Computed values

According to r2SCAN, LiAg₂₃RuSb₇O₃₂ (C2, monoclinic) (remark: the magnetic order is undecided) has a maximum magnetic moment on an individual atom of 1.45 Bohr magnetons, a magnetic polarization J of 0.04 T and a FM stabilisation energy against the most favourable competing order of 0.0 meV per magnetic atom.